First-principles data

compound & symmetry & case & theory & remark & result \\
\hline
additional N atom in a-Ti$_{42}$Si$_8$N$_{50}$ & - & mean over cells, at the highest saddle of the easiest endless path & r2SCAN meta-GGA & a learned potential made the glass & distance from N to the nearest host atom 1.74 Å; coordination number of N 3.3 \\
gaseous tetrakis(ethylmethylamido)titanium (Ti(NEtMe)4) & - & C atom (bonded to 2 H, N and C; one of 4 alike), isolated molecule & RPBE ΔSCF on r²SCAN+rVV10 geometries & - & carbon 1s ionisation energy referred to the vacuum level and calibrated against one measured line 290.68 eV; ΔBE(C 1s) vs. gas-phase CH$_4$ (reference C bonded to 4 H) -0.16 eV \\
moly disilicide (MoSi$_2$) & I4/mmm & diffusion of interstitial zinc & RPBE on r²SCAN geometries & not checked against measurements & migration barrier within the (001) plane 2.23 eV; migration barrier in all three dimensions 3.04 eV \\
Ti_3 cluster on Ru(0001) with a 1/4 ML (2×2) O overlayer in hcp hollow sites & - & most stable structure found, including reactions with the surface & r²SCAN+rVV10 & this method missed its lab check; it reacts with the surface, and a lower structure may well be missing; the slab's magnetism may be an artefact & E$_b$ = [n E$_{adatom}$/slab − E$_{cluster}$/slab − (n − 1) E$_{slab}$]/n 1.31 eV; formation energy per atom with respect to bulk metal -2.73 eV; E$_{bind}$ per atom, free-atom reference (positive = stable) 7.61 eV \\